First-principles data

Q: What does r2SCAN with spin-orbit coupling give for ZrTe4 (P4/mcc)?
A: The r2SCAN distance in energy of the closest Weyl or Dirac crossing from the Fermi level is 0.50 eV and the k-space separation of the Weyl nodes closest to the Fermi level (r2SCAN) is 0.00 Å⁻¹.